Calculated properties

A Cl atom (in Cl3Ti; bonded to Ti; one of 3 alike) of the adsorbed product of the step TiCl4 → TiCl3* + Cl* on clean GaAs(110) (coverage 0.74 per nm²) was studied in r²SCAN+rVV10 (remark: the product may have lower forms), where its chlorine–titanium bond length equals 2.21 angstrom and its height above the topmost non-hydrogen atom of the adsorbate-free surface equals 1.6 angstrom.
Within r²SCAN+rVV10, a Cl atom (bonded to Ti; one of 4 alike) of intact adsorbed TiCl4 on OH/H-terminated AlN(10-10) (one OH on each top-layer Al, one H on each top-layer N) (coverage 1.08 per nm²) (remark: the surface is metastable, as it has a lower form) is found to have a chlorine–titanium bond length of 2.31 angstrom and a height above the topmost non-hydrogen atom of the adsorbate-free surface of 1.3 angstrom.